GGA-PBEsol predicts that Mo substituting for V (site 3 of 3) in HfV3In2C2 in P3m1 (1 in 12) has a density of states within about 0.4 eV of the Fermi level of 0.627 states/eV per atom.
r²SCAN predicts that substitutional La on the Ba site in tetragonal Ba1 Mg2 Si2 in I4/mmm (1 in 5) has a density of states within about 0.4 eV of the Fermi level of 0.302 states/eV per atom.
r2SCAN+rVV10 predicts that trigonal Al1 Ba3 O9 Sn2 in P$\bar{3}$m1 has a density of states within about 0.4 eV of the Fermi level of 0.592 states/eV per atom.
r2SCAN+rVV10 gives a neutral vacancy on the Co sublattice in tetragonal Co1 Mn4 Ti5 in P4/mmm (40-atom cell) (remark: doubtful) a density of states within about 0.4 eV of the Fermi level of 0.846 states/eV per atom, a spin polarisation near the Fermi level of -56.23 %, a net spin moment of the cell of 11.32 μB and a largest spin moment on one atom of 2.240 μB.
LDA predicts that substitutional Ir on the Co site (next to 12 Co) in cubic Al1 Co7 in Fm$\bar{3}$m (1 in 28) has a density of states within about 0.4 eV of the Fermi level of 1.546 states/eV per atom, a spin polarisation near the Fermi level of -39.29 %, a net spin moment of the cell of 34.75 μB and a largest spin moment on one atom of 1.472 μB.
LAK gives A15 Nb$_{3}$Al a density of states within about 0.4 eV of the Fermi level of 1.240 states/eV per atom.
r²SCAN gives AuCd2GaO4 in Aem2 a density of states within about 0.4 eV of the Fermi level of 0.233 states/eV per atom.
HSE12s gives orthorhombic Co3 Ni3 Si4 in Pmm2 a density of states within about 0.4 eV of the Fermi level of 0.240 states/eV per atom, a spin polarisation near the Fermi level of -5.96 % and a largest spin moment on one atom of 1.901 μB.
HSE12s predicts that a neutral Fe-on-Co antisite (site 2 of 3) in orthorhombic Co5 Fe1 Ni12 in Cmmm (36-atom cell) has a density of states within about 0.4 eV of the Fermi level of 0.283 states/eV per atom, a spin polarisation near the Fermi level of -22.57 %, a net spin moment of the cell of 50.8 μB and a largest spin moment on one atom of 3.497 μB.
HSE predicts that YMo6Se8 in R-3 has a density of states within about 0.4 eV of the Fermi level of 0.277 states/eV per atom.
rVV10 predicts that monoclinic S4 Se1 Ta1 Te1 Zr2 in Cm has a density of states within about 0.4 eV of the Fermi level of 0.426 states/eV per atom, a shear modulus (Hill average) of 21.19 GPa, a Young's modulus (Hill average) of 52.79 GPa, a highest zone-centre vibration of the computed cell of 320.5 cm⁻¹, an energy of mixing from Zr2TaSe5Te and Zr2TaS5Te in the Cm structure of -4.715 meV/atom and a Poisson's ratio (Hill average) of 0.246.
GGA-PBEsol gives Zr6Al2GaN3 in C2/m a density of states within about 0.4 eV of the Fermi level of 0.376 states/eV per atom, a shear modulus (Hill average) of 85.11 GPa, a Young's modulus (Hill average) of 214.2 GPa, a highest zone-centre vibration of the computed cell of 530.8 cm⁻¹, an energy of mixing from Zr2GaN and Zr2AlN in the R-3m structure of 3.586 meV/atom and a Poisson's ratio (Hill average) of 0.259.
HSE predicts that substitutional Si on the C site (next to 3 Ta and 3 Zr) in trigonal C2 N1 Ta1 Zr2 in P3m1 (1 in 8) has a density of states within about 0.4 eV of the Fermi level of 0.180 states/eV per atom.
GGA-PBEsol gives a neutral Ge vacancy (site 6 of 8) in SnGe4 in Cm (30-atom cell) a density of states within about 0.4 eV of the Fermi level of 0.228 states/eV per atom.
HSE06+D3(BJ) predicts that a neutral native Nb interstitial in rhombohedral Mo1 Nb1 Se4 in R3m (24-atom cell) has a density of states within about 0.4 eV of the Fermi level of 0.287 states/eV per atom.
r2SCAN+SOC gives tetragonal Al1 Ga3 La2 Pt4 in P$\bar{4}$m2 a density of states within about 0.4 eV of the Fermi level of 0.629 states/eV per atom.